Simulation summary

formula; space group; system; theory; N(E) within ~0.4 eV of EF [states/eV per atom]
TiIr7; Fm-3m, no. 225; iridium-site rhodium (RhIr) (next to 10 Ir and 2 Ti), 1 in 28; GGA-PBEsol; 0.756